DFT results

With PBEsol on r2SCAN geometries, we obtain for a rhodium dopant on a nickel site in nickel monoaluminide (NiAl) (Pm-3m) (remark: not checked against measurements) a solution energy of Rh relative to bulk Rh and bulk Ni of -0.57 eV.